[r2SCAN] SrPbCuO2F2 (space group Cmcm): average bond length from Pb to its 8 closest atoms = 2.586 angstrom